Calculated properties

Crystal, Symmetry, System, Method, Result
GeN, "Pnnm, orthorhombic", -, r²SCAN+D3(BJ), low-frequency dielectric constant 10.2
W₄Nb₃Mo, "Cm, monoclinic", "biaxially strained by +1.5% in the (001) plane, cell otherwise fixed", r²SCAN+D3(BJ), density of states N(E) averaged over approximately EF ± 0.2 eV 0.482 states/eV per atom; strain-induced change in total energy 13.17 meV per atom; mean in-plane normal stress in the tension-positive convention 8.355 GPa